{"compound": "SrPdSb", "space_group": "No. 109", "method": "r²SCAN+rVV10", "position of the reflectivity dip [nm]": 490, "dip reflectivity R_dip [%]": 37}
{"compound": "HfTa2Nb", "space_group": "Immm", "method": "r²SCAN", "position of the reflectivity dip [nm]": 500, "dip reflectivity R_dip [%]": 41}
{"compound": "Zn5In", "space_group": "No. 65", "method": "r²SCAN", "position of the reflectivity dip [nm]": 520, "dip reflectivity R_dip [%]": 78}
{"compound": "InTaSe2", "space_group": "No. 187", "method": "r²SCAN", "position of the reflectivity dip [nm]": 480, "dip reflectivity R_dip [%]": 31}
{"compound": "YScPtZn", "space_group": "F-43m", "method": "r²SCAN", "position of the reflectivity dip [nm]": 450, "dip reflectivity R_dip [%]": 24}
{"compound": "Y2Ir2Ga", "space_group": "No. 71", "method": "r²SCAN", "position of the reflectivity dip [nm]": 500, "dip reflectivity R_dip [%]": 39}
{"compound": "Sc7Ir2Te2", "space_group": "Imm2", "method": "r²SCAN", "position of the reflectivity dip [nm]": 490, "dip reflectivity R_dip [%]": 35}
{"compound": "Y6Ge2As3Te", "space_group": "No. 12", "method": "r²SCAN+rVV10", "position of the reflectivity dip [nm]": 550, "dip reflectivity R_dip [%]": 31}
{"compound": "Mg2RhTe", "space_group": "Cmcm", "method": "r²SCAN", "position of the reflectivity dip [nm]": 500, "dip reflectivity R_dip [%]": 32}
{"compound": "MgRhAs", "space_group": "No. 129", "method": "r²SCAN", "position of the reflectivity dip [nm]": 530, "dip reflectivity R_dip [%]": 31}
{"compound": "SrAu2Zn2", "space_group": "No. 139", "method": "r²SCAN", "position of the reflectivity dip [nm]": 570, "dip reflectivity R_dip [%]": 68}
{"compound": "Ir4SnSi3", "space_group": "Pm", "method": "r²SCAN", "position of the reflectivity dip [nm]": 720, "dip reflectivity R_dip [%]": 37}
{"compound": "Co2AuAl3", "space_group": "P4/mmm", "method": "r²SCAN", "position of the reflectivity dip [nm]": 600, "dip reflectivity R_dip [%]": 41}
{"compound": "Mg5Rh2", "space_group": "No. 72", "method": "r²SCAN", "position of the reflectivity dip [nm]": 420, "dip reflectivity R_dip [%]": 52}
{"compound": "Zr2BBr2", "space_group": "No. 166", "method": "r²SCAN+rVV10", "position of the reflectivity dip [nm]": 500, "dip reflectivity R_dip [%]": 16}
{"compound": "Ti4Ru7Sb6", "space_group": "No. 229", "method": "r²SCAN", "position of the reflectivity dip [nm]": 670, "dip reflectivity R_dip [%]": 51}